Simulation summary

Within PET-MAD-S 1.6 (machine-learned potential), a (001) slab of NaCl-type BaS (film thickness 19.3 Å) is found to have a surface energy of 0.38 J/m².
Zinc substituting for silicon (Zn_Si) (next to 6 Si, 5 Ti and 1 W) in Ge2Si2Ti3W (Pm) (1 of 8 replaced) was studied in GGA-PBEsol, where its mean density of states in a window of roughly ±0.4 eV centred on EF equals 0.594 states/eV per atom.
PtSe4Ti (P-3m1) was studied in GFN1-xTB (tight binding) (remark: doubtful: it relaxed to a cell whose proportions differ from the given one's by over 8%), where its mean density of states in a window of roughly ±0.4 eV centred on EF equals 0.874 states/eV per atom.
Within PBE+D3(BJ), a sheet of V2CO2 (I-4m2) (1 layer) is found to have an E_form of -1.17 eV atom⁻¹.
Within GGA-PBEsol, a (11-20) slab of HgMg3S2Te2 (P3m1) (film thickness 4.3 Å) is found to have a calculated min. direct gap of 2.609 eV.
O2Ti (P6222) was studied in GGA-PBEsol, where its a-axis length equals 5.708 angstrom, its length of lattice vector c equals 6.271 angstrom, its density ρ equals 2.249 g/cm^3, its ⟨dNN⟩ equals 1.807 angstrom and its minimum interatomic distance equals 1.807 angstrom. Experiment gives O2Ti (tetragonal 4/mmm) a density of 4250 kg/m³ (single crystal).
A (11-20) slab of B4 MgO (film thickness 13.2 Å) was studied in DFT-LDA, where its VBM depth below vacuum equals 6.00 eV. Experiment gives MgO (Fm-3m) an ionisation energy of 6.7 eV (MIES).
A (001) slab of tetragonal CsO2 (film thickness 10.7 Å) was studied in GGA-PBE, where its mean density of states in a window of roughly ±0.2 eV centred on EF equals 2.355 states/eV per atom.
Within GGA-PBEsol, NiFePdCo (P31m) is found to have a mean density of states in a window of roughly ±0.4 eV centred on EF of 1.036 states/eV per atom, a near-EF spin polarization of -65.14 % and a max. atomic spin moment ms of 2.886 μ_B.
Within r2SCAN meta-GGA, AuCu3-type Bi3La is found to have an E_form of -0.61 eV atom⁻¹.
N4Nb3Ta (Imm2) was studied in GGA-PBEsol, where its E_form equals -1.34 eV atom⁻¹.
A sheet of PdNb2S6 (C2/m) (2 layers) was studied in vdW-DF-cx, where its mean density of states in a window of roughly ±0.2 eV centred on EF equals 0.164 states/eV per atom.
A neutral N vacancy (next to 3 Nb and 3 Ta) in HfTa2Nb3N6 (Pm) (24-atom cell) was studied in GGA-PBEsol, where its average outward breathing displacement of the defect's nearest neighbours equals 0.001 angstrom and its maximum host-atom displacement Δr_max equals 0.052 angstrom.
Mercury substituting for indium (Hg_In) in InN (1 of 18 replaced) was studied in DFT-LDA, where its a-axis length equals 3.504 angstrom, its length of lattice vector c equals 5.689 angstrom, its mean dopant–neighbour distance over the 4 closest atoms equals 2.242 angstrom and its per-atom volume change ΔV/V0 equals 0.475 %.
A (11-20) slab of Cd5S4Se (R3m) (film thickness 8.3 Å) was studied in r2SCAN meta-GGA, where its ⟨dNN⟩ equals 2.498 angstrom, its film thickness (nucleus to nucleus) equals 7.035 angstrom and its minimum interatomic distance equals 2.467 angstrom.
A 2D form of CdI2-type I2Mg (2-layer slab) was studied in DFT-LDA, where its energy of cleavage equals 0.12 J/m².